AlN (0001) face with adsorbed fluorine (F/top-layer Al atomic ratio = 0.75), surface Al atom (bonded to 3 N, and to F of the adsorbate; 1.7 Å below the adsorbate-free surface's top heavy atom) beside reacted CF2 (split into C (on Al and N) and 2 × F (on Al)), coverage 1.00 per nm²
functional: PBEsol ΔSCF on r2SCAN+rVV10 geometries
remark: its lab check passed, but had no case like this; the slab has an unscreened polarization field; the slab's own field lowers the top's lines by roughly 0.55 eV against the substrate's; its calibration, in a metal, may not carry over; other products may be lower
E_B(Al 2p3/2) (adsorbate-free surface E_vac = 0, calibrated to one experimental line): 79.80 eV

a-Al2O3 functionalized with OH at 7.2 groups/nm², surface Al atom (bonded to 5 O, and to O of the adsorbate; 1.9 Å below the adsorbate-free surface's top heavy atom) beside intact adsorbed SiPh(OMe)3, coverage 0.45 per nm²
functional: r2SCAN ΔSCF on r2SCAN+rVV10 geometries
remark: its lab check passed, but had no case like this; one small patch, and a learned potential made the glass; the surface is metastable, as it has a lower form; its calibration, in a metal, may not carry over
E_B(Al 2p3/2) (adsorbate-free surface E_vac = 0, calibrated to one experimental line): 79.98 eV

bare Al(111) surface, surface Al atom (bonded to 9 Al, and to W of the adsorbate; 0.1 Å below the adsorbate-free surface's top heavy atom) beside the adsorbed product of the step WF5* → WF4* + F* (earlier: WF6 dissociates at its bond to F), coverage 0.91 per nm²
functional: RPBE ΔSCF on r2SCAN+rVV10 geometries
remark: its lab check passed, but had no case like this; not fully relaxed in its magnetic state; may be in another magnetic state; the product may have lower forms
binding energy of the Al 2p3/2 photoemission line (zero at the Fermi level, calibrated using one measured line): 72.44 eV
Al 2p3/2 binding energy shift relative to the substrate peak: -0.20 eV

hydroxylated monoclinic HfO2(001), with 7.6 bridging OH per nm², Al atom (in CH3AlCl; bonded to C and Cl, and to 3 O of the surface) of the adsorbed product of the step O-H* + AlMe2Cl → O-AlMeCl* + CH4, coverage 0.95 per nm²
functional: r2SCAN ΔSCF on r2SCAN+rVV10 geometries
remark: its lab check passed, but had no case like this; its calibration, in a metal, may not carry over; the product may have lower forms
E_B(Al 2p3/2) (adsorbate-free surface E_vac = 0, calibrated to one experimental line): 78.60 eV

amorphous InGaZnO4 with 6.9 OH per nm², Al atom (in AlCl; bonded to Cl, and to 3 O of the surface) of the adsorbed product of the step O-H* + O-AlCl2* → (O)2AlCl* + HCl (earlier: AlCl3 monomer binds at O-H and loses Cl as HCl), coverage 0.86 per nm²
functional: HSE06 ΔSCF on r2SCAN+rVV10 geometries
remark: its lab check passed, but had no case like this; one small patch, and a learned potential made the glass; the surface is metastable, as it has a lower form; its calibration, in a metal, may not carry over; the product may have lower forms
E_B(Al 2p3/2) (adsorbate-free surface E_vac = 0, calibrated to one experimental line): 78.34 eV

bare Co(0001) surface, Al atom (bonded to 3 Cl, and to Co of the surface) of intact adsorbed AlCl3, coverage 1.19 per nm²
functional: PBEsol ΔSCF on r2SCAN+rVV10 geometries
remark: its lab check passed, but had no case like this; its calibration, in a metal, may not carry over; at best metastable, as a reacted form is lower
binding energy of the Al 2p3/2 photoemission line (zero at the Fermi level, calibrated using one measured line): 73.70 eV

Si(111):Cl with a single Cl on every topmost Si atom, Al atom (in C4H10AlO; bonded to O and C, and to Cl of the surface) of reacted AlMe2(OiPr) (split into C4H10AlClO (with Cl from the slab, with no bond to the surface) and CH3 (on Si)), coverage 0.87 per nm²
functional: PBEsol ΔSCF on r2SCAN+rVV10 geometries
remark: its lab check passed, but had no case like this; its calibration, in a metal, may not carry over; other products may be lower
E_B(Al 2p3/2) (adsorbate-free surface E_vac = 0, calibrated to one experimental line): 79.51 eV

clean wurtzite ZnO(10-10), Al atom (in C2H6Al; bonded to 2 C, and to 2 O of the surface) of the adsorbed product of the step AlMe3 → AlMe2* + Me*, coverage 0.75 per nm²
functional: PBEsol ΔSCF on r2SCAN+rVV10 geometries
remark: its lab check passed, but had no case like this; its calibration, in a metal, may not carry over; the product may have lower forms
E_B(Al 2p3/2) (adsorbate-free surface E_vac = 0, calibrated to one experimental line): 78.48 eV

O-covered Ir(111) (0.25 ML, fcc sites, 2×2), Al atom (in C3H9AlN; bonded to N, and to O and 2 Ir of the surface) of reacted AlH3(NMe3) (split into C3H11AlN (on Ir and O) and H (on Ir)), coverage 0.98 per nm²
functional: RPBE ΔSCF on r2SCAN+rVV10 geometries
remark: its lab check passed, but had no case like this; its calibration, in a metal, may not carry over; other products may be lower
binding energy of the Al 2p3/2 photoemission line (zero at the Fermi level, calibrated using one measured line): 73.12 eV

bare (110) face of RuAl, surface Al atom (bonded to 6 Ru and 4 Al, and to Mg of the adsorbate; 0.1 Å below the adsorbate-free surface's top heavy atom; one of 2 alike) beside intact adsorbed MgCp2, coverage 1.00 per nm²
functional: r2SCAN ΔSCF on r2SCAN+rVV10 geometries
remark: its lab check passed, but had no case like this; partly dissociated, with a bond stretched by over 18%; its calibration, in a metal, may not carry over; at best metastable, as a reacted form is lower
binding energy of the Al 2p3/2 photoemission line (zero at the Fermi level, calibrated using one measured line): 71.84 eV

a-SiO2 functionalized with OH at 4.1 groups/nm², Al atom (in C4H10AlO; bonded to O and C, and to 2 O of the surface) of the adsorbed product of the step O-H* + AlMe2(OiPr) → O-AlMe(OiPr)* + CH4, coverage 0.69 per nm²
functional: PBEsol ΔSCF on r2SCAN+rVV10 geometries
remark: its lab check passed, but had no case like this; one small patch, and a learned potential made the glass; the surface is metastable, as it has a lower form; its calibration, in a metal, may not carry over; the product may have lower forms
E_B(Al 2p3/2) (adsorbate-free surface E_vac = 0, calibrated to one experimental line): 79.49 eV